1. tetragonal AuInSn2 (P4/mmm): PET-OMat-S (machine-learned potential) formation enthalpy -0.08 eV atom⁻¹
2. orthorhombic SnGeCSiO8 (Imm2): MACE-MPA-0 (machine-learned potential) formation enthalpy -1.70 eV atom⁻¹
3. triclinic KLi4NbO5 (P-1): vdW-DF2 (remark: doubtful: it includes the strain energy of another functional's geometry) formation enthalpy -2.57 eV atom⁻¹
4. YScInN3 (Imm2): MACE-MPA-0+D3(BJ) (machine-learned potential) formation enthalpy -1.25 eV atom⁻¹
5. ordered WTe0.75Se1.25, free-standing 2D crystal: DFT-r2SCAN (remark: doubtful: it includes the strain energy of another functional's geometry) formation enthalpy -0.38 eV atom⁻¹
6. GeSiO4 (P21/c): DFT-r2SCAN (remark: doubtful: it includes the strain energy of another functional's geometry) formation enthalpy -2.36 eV atom⁻¹
7. monoclinic ordered Al0.25In0.25Ga0.5Sb0.5As0.5 (Pm): DFT-PBEsol formation enthalpy -0.16 eV atom⁻¹
8. trigonal ordered PtNiGe0.5Si0.5 (P3m1): SevenNet-l3i5 (machine-learned potential) formation enthalpy -0.44 eV atom⁻¹
9. rhombohedral PbHgS2 (R3m): LAK (remark: doubtful: it includes the strain energy of another functional's geometry) formation enthalpy -0.34 eV atom⁻¹
10. monoclinic BeZnCdTe3 (Cc): DFT-PBE (remark: doubtful: it includes the strain energy of another functional's geometry) formation enthalpy -0.40 eV atom⁻¹
11. α-cristobalite germanium dioxide (P4_12_12): DFT-r2SCAN formation enthalpy -1.77 eV atom⁻¹ [lab value: GeO2 (phase not stated): formation enthalpy -558 kJ/mol (298 K)]
12. monoclinic CoP2 (cobalt diphosphide) (P2_1/c): DFT-PBE formation enthalpy -0.57 eV atom⁻¹
13. GaBAl2N4 (Pm): DFT-r2SCAN (remark: doubtful: it includes the strain energy of another functional's geometry) formation enthalpy -1.06 eV atom⁻¹
14. trigonal PdNi2 (P-3m1): DFT-r2SCAN (remark: doubtful: it includes the strain energy of another functional's geometry) formation enthalpy 0.08 eV atom⁻¹
15. rhombohedral ordered PdSi0.25Ge0.75 (R3): DFT-PBE formation enthalpy -0.35 eV atom⁻¹
16. rhombohedral Sc2Ni2SnTe (R3m): DFT-PBEsol formation enthalpy -0.85 eV atom⁻¹
17. tetragonal WTiO4 (I-4m2): DFT-PBE formation enthalpy -2.36 eV atom⁻¹
18. cubic CaLa3 (Pm-3m): DFT-PBE formation enthalpy 0.07 eV atom⁻¹
19. monoclinic ordered W0.75Mo0.25Se2 (Pm): PET-OMAD-S (machine-learned potential) (remark: doubtful: it includes the strain energy of another functional's geometry) formation enthalpy -0.50 eV atom⁻¹
20. TiSnSe4 (C2/m), sheet, 1 layer: PET-OMAD-S (machine-learned potential) (remark: doubtful: it includes the strain energy of another functional's geometry) formation enthalpy -0.67 eV atom⁻¹
21. orthorhombic Th3Rh3AlGa2 (Amm2): DFT-PBEsol formation enthalpy -0.90 eV atom⁻¹
22. rhombohedral ordered GaAs0.8Sb0.2 (R3m): MACE-MPA-0 (machine-learned potential) formation enthalpy -0.29 eV atom⁻¹
23. tetragonal Pd5AlI2 (I4/mmm), free-standing 2D crystal, 1 layer thick: SevenNet-l3i5 (machine-learned potential) (remark: doubtful: it includes the strain energy of another functional's geometry) formation enthalpy -0.47 eV atom⁻¹
24. monoclinic Bi3SbSeTe5 (Pm), free-standing 2D crystal, 1 layer thick: PBE+D3(BJ) formation enthalpy -0.13 eV atom⁻¹
25. monoclinic SnGe2N4 (Cc): MACE-MPA-0 (machine-learned potential) formation enthalpy 0.09 eV atom⁻¹
26. rhombohedral ZrSeTe (R3m): PET-MAD-S 1.6 (machine-learned potential) (remark: doubtful: it includes the strain energy of another functional's geometry) formation enthalpy -1.18 eV atom⁻¹
27. In6TeSe2S3 (Cm), sheet, 1 layer: PBE+D3(BJ) formation enthalpy -0.42 eV atom⁻¹
28. η2-AlCu: DFT (LDA) formation enthalpy -0.25 eV atom⁻¹ [lab value: formation enthalpy -9.8 kcal/mol, or -0.212 eV/atom (298 K)]
29. monoclinic W4Co4B2AsP (Pm): MACE-MPA-0 (machine-learned potential) formation enthalpy -0.33 eV atom⁻¹
30. InGa2Al2SbAs4 (Cm): DFT-PBE formation enthalpy -0.32 eV atom⁻¹
31. Sc3RuC4 (Immm): DFT-PBEsol formation enthalpy -0.56 eV atom⁻¹
32. orthorhombic PbSiCSn (Pmm2), free-standing 2D crystal, 1 layer thick: PET-OMat-S (machine-learned potential) (remark: doubtful: it includes the strain energy of another functional's geometry) formation enthalpy 0.40 eV atom⁻¹